Si2N2O (Cmc21), C on N's site next to N on O's site, charge +2, atom: Si with 3 N at 1.65 to 1.76 Å and 1 C at 1.80 Å, 1.8 Å from the defect / PBEsol ΔSCF on r²SCAN geometries (remark: such values missed their lab check; the frozen core may make Si's shifts 10 to 20% too large; less sure, as charge may have moved towards the hole) / ΔBE(Si 2p) vs. defect-free bulk 0.98 eV
beta-Ga₂O₃, silicon–iron defect pair (Si_{Ga}–Fe_{Ga}), in its lowest form at each charge / r²SCAN (remark: the pair may not be bound; not checked against measurements) / trace of the relaxation volume tensor for q = +2, E_F at the VBM -5.4 Å^3 / defect relaxation volume in charge state +2 at E_F = E_CBM 9.1 Å^3
rutile cell of 16 TiO₂ formula units with substitution of 1 Gd for Ti and 1 F for O, lowest arrangement found, stress-free, space group Cm / HSE06 on r²SCAN+rVV10 geometries (remark: not checked against measurements; the rutile cell can't hold a distortion that may lower it; 4f levels left out) / theoretical VBM–CBM gap 3.49 eV
monoclinic HfO₂ (P2₁/c, #14), zirconium–silicon defect pair (Zr_{Hf}–Si_{Hf}), charge +1, spin 1/2, about C1 symmetry, nucleus: Hf with 7 O at 2.05 to 2.23 Å, 2.18 Å from the atom with the most spin / r²SCAN on HSE06 geometries / site spin magnetisation (Voronoi-cell integration) -0.005 electrons
ZrO₂ (polar orthorhombic, No. 29) doped with Zn and W on 3.12% and 3.12% of the cation sites respectively, stress-free, one quasi-random Zr30ZnWO64 cell, uniform polarization reversal with the polar and spacer layers swapping roles / r²SCAN (remark: not checked against measurements; another path to the same state is lower) / ferroelectric switching barrier 55.7 meV per formula unit
Cl-covered In₀.₅Ga₀.₅As(110) at a coverage of 1.4 Cl atoms/nm², starting from the clean surface, reaction 1/2 Cl2(g) → Cl(surface), 1.46 nm² cell / r²SCAN+rVV10 (remark: this method missed its lab check on metals; a rebuilt layer, which a real surface needn't reach; the alloy is an ordered stand-in) / ΔE_r averaged over coverage from 0 to this value -1.79 eV
vacant Si site near the boundary between Al₂O₃ and a Si(001) substrate, 1.8 Å into the Si from interface 2, the lower (001) face of Si against Al2O3, at a site bonded to 4 Si / HSE (remark: one site in one model) / net magnetic moment (spin only) in charge state +1 1 μ_B / shortest Si-Si distance across the vacancy in charge state +1 2.42 Å / Hirshfeld spin on the main spin-bearing atom, Si, q = +1 0.49 μ_B
pre-reaction complex of the gas-phase protolysis Ga(CH₃)₃ + CH₃C(O)OH → Ga(CH₃C(O)O)(CH₃)₂ + CH₄, singlet / r²SCAN-D4//ωB97X-D3(BJ) (remark: not checked against measurements) / enthalpy at 298 K with respect to the infinitely separated reactants -62.0 kJ/mol
(CH₃)₂NNH₂(ads) → N(CH₃)₂(ads) + NH₂(ads) on Cp-precovered Rh(111) (1.9 (Cp) per nm²), 1.57 nm² cell / harmonic transition-state theory on rev-vdW-DF2 (remark: this method missed its lab check on clean surfaces' barriers; any barrier to entering the layer is left out; may be too fast, as any rise to the separated fragments isn't counted) / log10(s_r) at 300 °C, with s_r the reactive sticking coefficient without blocking by the layer 0.0
excess Ag atom dissolved in P-doped SiO2 glass with P:Si of 1:8, charge +1, mean over cells / r²SCAN (remark: the glass is a bond-switching model) / Bader charge on the silver (Ag) atom at the migration transition state 0.77 e / total spin magnetic moment at the top of the migration barrier 0.0 μ_B / closest-atom distance from Ag in the transition-state configuration for migration 2.30 Å / distortion energy of the amorphous matrix at the saddle point for migration 0.74 eV
Ru(0001) with 1 ML of H in fcc sites, C atom (bonded to 3 H and N; one of 2 alike) of intact adsorbed SiH3(NMe2), coverage 0.99 per nm² / r²SCAN on r²SCAN+rVV10 geometries / Bader effective charge of carbon in the ground state 0.28 e / QTAIM charge of C in the presence of the core hole, including the hole's charge -0.77 e / adsorbate Bader electron gain in the core-hole state (overstates charge transfer) 0.45
gaseous S(NHMe)(NEtMe), name: (ethylmethylamido)(methylamido)sulfur / binary-encounter-Bethe (BEB) theory on Hartree-Fock orbitals with an ωB97M-V threshold (remark: not checked against measurements) / total cross section for ionization by electron impact at 70 eV 18.7 Å² / total cross section for ionization by electron impact at 100 eV 18.2 Å² / total cross section for ionization by electron impact at 200 eV 14.4 Å² / total cross section for ionization by electron impact at 500 eV 8.45 Å² / total cross section for ionization by electron impact at 1000 eV 5.11 Å²